At the RPBE-D3//r2SCAN+rVV10 level, SiH4 adsorption on OH- and H-covered Si(100)-2×1, one OH and one H per dimer, all OH on the same side of the row (coverage 0.85 per nm², intact) (remark: not checked against measurements) shows an adsorption energy (negative if bound) of -0.22 eV. At the r²SCAN level, C_N-V_N in β-Si3N4 (charge 0, on the N site with 3 Si at 1.73 Å and the N site with 3 Si at 1.73 to 1.74 Å) (remark: such values missed their lab check) shows an initial-state N 1s binding-energy shift from the perfect crystal (mean over 2 atoms 4.1 Å from the defect's centre) of 0.08 eV. According to HSE06 + Boltzmann transport with a constant relaxation time, rock-salt LuBi in Fm-3m (r2SCAN structure) (remark: the same calculation in r2SCAN missed its lab check on Hall coefficients for a constant mean free path; without dispersion, so weakly bound layers or chains may lie too far apart; the mean Hall coefficient's sign depends on the scattering that is assumed) has an ordinary weak-field Hall coefficient at 295 K (negative if electron-like) of 23.7 ×10⁻¹⁰ m³/C. At the r²SCAN level, Cl on O's site in amorphous In-Ga oxide (In:Ga = 1:1) (at an O site originally bonded to Ga at 1.83 Å, In at 2.09 Å, In at 2.10 Å, Fermi level at the conduction band minimum, against ½Cl2 and ½O2) (remark: a learned potential made the glass; not checked against measurements; one site in one model) shows a formation energy (charge +1) of 1.90 eV.